Computed values

elemental silicon, S–vacancy pair, q = -1, S = 1/2, approximate Cs symmetry; r2SCAN on HSE06 geometries (remark: sensitive to the k-mesh); total spin population on the S atoms 0.01 electrons; total spin population on the Si atoms 0.99 electrons